LDA gives InF$_{3}$ [Pm-3m] (-1% biaxial strain parallel to (110)) (remark: doubtful) a min. optical phonon freq. at Γ (imag. as negative) of 111.1 cm-1.

EAM (force field) gives hcp Al [P6$_{3}$/mmc] (-1% biaxial strain parallel to (0001)) a min. optical phonon freq. at Γ (imag. as negative) of 121.1 cm-1.

PBEsol predicts that B2 RuAl [Pm-3m] (+1% biaxial strain in the (111) plane) has a min. optical phonon freq. at Γ (imag. as negative) of 305.4 cm-1.

LDA gives Li6MgCl8 [Fm-3m] a min. optical phonon freq. at Γ (imag. as negative) of 122.5 cm-1.

r2SCAN gives zinc-blende HgSe (+4.5% biaxial strain parallel to (001)) a min. optical phonon freq. at Γ (imag. as negative) of 99.17 cm-1.

MACE-MPA-0 (machine-learned potential) predicts that MgSiO3 [R3c] (-1.6% uniaxial strain along [1-100]) has a min. optical phonon freq. at Γ (imag. as negative) of 264.6 cm-1.

PET-OMat-S (machine-learned potential) gives NbSiC$_{2}$ [P3m1] a min. optical phonon freq. at Γ (imag. as negative) of 138.3 cm-1.

PBEsol predicts that WTaFe2 [Fm-3m] has a min. optical phonon freq. at Γ (imag. as negative) of 154.5 cm-1.

PBE gives SnBiPd$_{2}$ [P-6m2] a min. optical phonon freq. at Γ (imag. as negative) of 86.62 cm-1.

PBEsol predicts that ordered Ga$_{0.75}$Al$_{0.25}$N [P-43m] has a min. optical phonon freq. at Γ (imag. as negative) of 189.1 cm-1.

PET-OMat-S (machine-learned potential) gives WMo [Cmmm] (+2% biaxial strain in the (010) plane, other dimensions held) a min. optical phonon freq. at Γ (imag. as negative) of 118.2 cm-1.

PBEsol predicts that O3-ScNaO$_{2}$ (+4.5% biaxial strain parallel to (0001)) has a min. optical phonon freq. at Γ (imag. as negative) of 148.9 cm-1, an average ε$_{∞}$ of 3.946, a directionally averaged long-wavelength refractive index of 1.986 and a birefringence (n$_{e}$ − n$_{o}$) of -0.314.

LDA gives hexagonal BN a min. optical phonon freq. at Γ (imag. as negative) of 56.34 cm-1.

PBE predicts that Al2NP [P3m1] has a min. optical phonon freq. at Γ (imag. as negative) of 148.3 cm-1.

PET-OMat-S (machine-learned potential) gives GaB$_{3}$P$_{4}$ [P-43m] a min. optical phonon freq. at Γ (imag. as negative) of 179.7 cm-1.

RPBE gives CaMg2N2 [P-3m1] a min. optical phonon freq. at Γ (imag. as negative) of 174.1 cm-1.